Simulation summary

Within DFT (r2SCAN), Ni3Sn-type AlLa₃ is found to have a near-Fermi-level density of states (DOS, window half-width ≈ 0.2 eV) of 1.108 states/eV per atom.
Within DFT (PBEsol), L12 FeNi₃ in Pm3̄m, no. 221 (biaxial ε_∥ = +2%, (001) plane) is found to have a near-Fermi-level density of states (DOS, window half-width ≈ 0.2 eV) of 0.770 states/eV per atom, a near-E_F spin polarization of -59.49 %, a max. atomic spin moment m_s of 2.850 μ_B, an elastic strain energy of 6.854 meV per atom and an average in-plane stress (tensile positive) of 4.984 GPa. Measurements on unstrained FeNi3 (Cu3Au type (L1_2), Pm-3m) find an ordered moment of 2.97 μB (for Fe, 298 K, neutron diffraction and magnetization).
MgAg4Sn in F-43m was studied in DFT (PBE) (remark: doubtful), where its near-Fermi-level density of states (DOS, window half-width ≈ 0.2 eV) equals 0.182 states/eV per atom.
Within PBE+D3, tetragonal GaLaAs in I4̄m2, no. 119 (biaxial ε_∥ = -3%, (100) plane) is found to have a near-Fermi-level density of states (DOS, window half-width ≈ 0.2 eV) of 0.339 states/eV per atom.